Computed values

| Crystal | Space group | Case | Theory | Remark | Charge-state transition level (3+/2+) referenced to the VBM [eV] | Charge-state transition level (3+/2+) under the CBM [eV] | Charge-state transition level (2+/+) referenced to the VBM [eV] | Charge-state transition level (2+/+) under the CBM [eV] | Charge-state transition level (+/0) referenced to the VBM [eV] | Charge-state transition level (+/0) under the CBM [eV] |
|---|---|---|---|---|---|---|---|---|---|---|
| Al2InSb3 | Cc | native Sb interstitial (Sb_i) | HSE06 | further charges may be stable | 0.28 | 1.34 | 0.32 | 1.30 | 0.34 | 1.28 |